Calculated properties

Task: estimate the r2SCAN+rVV10//rev-vdW-DF2 result for the reaction Ni(EtCp)2* → Ni(cyclo[C(CHCH3)CHCHCHCH])(EtCp)* + H* on Al/Ni-terminated NiAl(110) precovered with 1.8 CH3CH(CH2)CH3 per nm² (1.64 nm² cell) (remark: the same calculation in rev-vdW-DF2 missed its lab check on clean surfaces' barriers; any barrier to entering the layer is left out).
Answer: energy of the transition state relative to the gas-phase reactant 0.12 eV

Task: estimate the LAK on r2SCAN geometries result for a Ga atom (bonded to 5 O; 3.63 Å from the defect) at an O vacancy holding two H (charge +2; as one H on metal and a hydroxyl; the missing O was bonded to 3 Ga; nearest metals Ga at 1.8 Å, Ga at 1.8 Å, Ga at 2.3 Å, Ga at 2.9 Å and Ga at 3.3 Å) in Ga2O3 (amorphous) (remark: such values missed their lab check; a learned potential made the glass).
Answer: quadrupole coupling C_Q of ⁷¹Ga 19.1 MHz

Task: estimate the LAK on r2SCAN geometries result for a Ga atom (bonded to 4 O at 1.83 to 1.92 Å) in amorphous In-Ga oxide (In:Ga = 1:5) (defect-free, quenched sample 4) (remark: such values missed their lab check; a learned potential made the glass).
Answer: quadrupole coupling C_Q of ⁷¹Ga 27.0 MHz

Q: What does PBEsol ΔSCF on r2SCAN geometries give for an O atom (bonded to 3 Hf at 2.01 to 2.15 Å; 2.7 Å from the defect's centre; 4.3 Å into the monoclinic HfO2(010) from the electrode's outer plane) at N on O's site (2.1 Å into the monoclinic HfO2(010) from the electrode's outer plane) in a stack of monoclinic HfO2(010) between TiN(001) electrodes with 3.7 more O per nm² (remark: atoms' shifts narrowly missed their lab check; one small model of the interface; the shift's zero is unsure by a few tenths of an eV)?
A: The core-level O 1s binding-energy shift (relative to the mean line 3 to 5.5 Å from the metal in the monoclinic HfO2(010) without the defect) is -0.40 eV, the initial-state part of the O 1s shift (relative to the mean line 3 to 5.5 Å from the metal in the monoclinic HfO2(010) without the defect) is -0.32 eV and the final-state (screening) part of the O 1s shift (relative to the mean line 3 to 5.5 Å from the metal in the monoclinic HfO2(010) without the defect) is -0.08 eV.

Task: estimate the G0W0@ωB97X-D3(BJ)//ωB97X-D3(BJ) result for gaseous InEt2(hmds) (name: (bis(trimethylsilyl)amido)diethylindium (INCA-1)) (remark: not checked against measurements).
Answer: binding energy of occupied level 26 (counted from the highest, with levels of like energy grouped) 24.6 eV

Task: estimate the LAK on r2SCAN geometries result for an In atom (bonded to 5 O; 3.59 Å from the defect) at interstitial H (charge +1; as a hydroxyl; nearest metals Ga at 2.4 Å, In at 2.5 Å, In at 2.8 Å, In at 2.9 Å and In at 3.0 Å) in a-InGaZnO (In:Ga:Zn = 3:2:1) (remark: such values missed their lab check, which had only other elements; a learned potential made the glass).
Answer: quadrupole coupling C_Q of ¹¹⁵In 243 MHz

Task: estimate the RPBE//rev-vdW-DF2 result for Ni(CO)4/Si-covered δ-Ni2Si(100) (b < a < c, Ni-terminated, 13.4 Si/nm²) (1.05 nm² cell) (remark: the same calculation in rev-vdW-DF2 missed its lab check on clean surfaces; the surface itself rearranges; an adsorbed state may be short-lived; it may split as it lands).
Answer: change in adsorption energy from the clean surface (positive if weaker) 1.20 eV

Q: What does r2SCAN ΔSCF on HSE06 geometries give for a Ga atom (bonded to 3 N at 1.88 Å and 1 H at 1.95 Å; bonded to the added H; 4.3 Å into the GaN from the interface at the Ga face (0001) of GaN) at interstitial H (charge +1; 2.4 Å into the GaN from the interface at the Ga face (0001) of GaN) in a stack of pseudomorphic Al0.25Ga0.75N layer on a GaN(0001) substrate (remark: atoms' shifts narrowly missed their lab check; one small model of the interface; the alloy is an ordered stand-in)?
A: The core-level Ga 2p binding-energy shift (relative to the mean line inside the GaN without the defect) is 1.13 eV.

Q: What does DD-r2SCAN give for As_Si-N_i in diamond cubic Si (net spin 0 μB at charge +2 and 1 μB at charge +1) (remark: one charge is never the lowest (negative U); the pair isn't bound at some charges; such values missed their lab check)?
A: The relaxation energy (charge +2, from the geometry of charge +1) is 0.14 eV, the Huang Rhys factor (charge +2, from the geometry of charge +1) is 5.8, the effective phonon energy (charge +2, along the +2/+1 configuration coordinate) is 24 meV, the relaxation energy (charge +1, from the geometry of charge +2) is 0.10 eV, the Huang Rhys factor (charge +1, from the geometry of charge +2) is 4.0 and the effective phonon energy (charge +1, along the +2/+1 configuration coordinate) is 25 meV.

Q: What does r²SCAN give for an O atom (of a hydroxyl; neighbours In at 2.10 Å (which has 6 O), In at 2.27 Å (6 O), In at 2.48 Å (7 O); H at 0.973 Å; 0.97 Å from the defect) at interstitial H (charge +1; as a hydroxyl; nearest metals In at 2.4 Å, In at 2.4 Å, In at 2.5 Å, In at 2.7 Å and In at 3.5 Å) in In2O3 (amorphous) (remark: such values missed their lab check; a learned potential made the glass; the structure isn't a minimum in HSE06)?
A: The quadrupole coupling C_Q of ¹⁷O is -5.73 MHz and the field-gradient asymmetry η is 0.64.

Q: What does PBEsol on HSE06 geometries give for a Ni_Ti center in anatase TiO2 (I41/amd, no. 141) (charge -2, spin 1, about D2d symmetry, nucleus: Ti with 6 O at 1.86 to 2.03 Å, 2.99 Å from the atom with the most spin, mean of 4 alike) (remark: not checked against measurements)?
A: The quadrupole coupling eQVzz/h of ⁴⁷Ti is -8.50 MHz.

Task: estimate the r2SCAN with semicore states result for an O atom (bonded to 4 Zn at 1.91 to 2.06 Å) in a-InGaZnO (In:Ga:Zn = 1:1:4) (defect-free, quenched sample 6) (remark: such values missed their lab check; a learned potential made the glass).
Answer: quadrupole coupling C_Q of ¹⁷O 1.73 MHz

Q: What does GGA-PBEsol give for Co_6 adsorbed on Cl-covered α-cristobalite SiO2(101) (4.9 Cl/nm²) (lowest form found, unreacted with the surface) (remark: the same calculation in r2SCAN+rVV10 missed its lab check; rests on an intact structure that is metastable against reacting with the surface)?
A: The energy per atom relative to the bulk metal is 2.43 eV and the binding energy per atom against free atoms (positive if bound) is 3.39 eV.

Q: What does HSE06 on r2SCAN geometries give for InAlP2 in the P-4m2 structure with 12.5% Cd occupancy of the In sublattice (1.4×10²¹ cm⁻³) (ordered alloy, periodic array of neutral dopants, at the undoped r2SCAN lattice, no spin-orbit coupling) (remark: not checked against measurements)?
A: The number of free holes per dopant is 1 and the calculated band gap of the undoped host is 2.266 eV.

Task: estimate the DD-PBE0 on HSE06 geometries result for Sc_Al-Ti_Al in 2H-AlN (charge -1, spin 1, about Cs symmetry, nucleus: Al with 4 N at 1.84 to 1.90 Å, 3.16 Å from the atom with the most spin, mean of 2 alike).
Answer: quadrupole coupling eQVzz/h of ²⁷Al -3.57 MHz and net spin on the atom (in its Voronoi cell) 0.006 electrons

Task: estimate the RPBE result for S diffusion along the coincidence interface of Rh(111) with TiN(001) (matched at 16:11 surface cells, rotated by 4.3°, TiN strained by 2.4% and -0.8%) (remark: the same calculation in r2SCAN missed its lab check; an idealized interface).
Answer: segregation energy from its most stable site in bulk Rh (negative if bound) -1.11 eV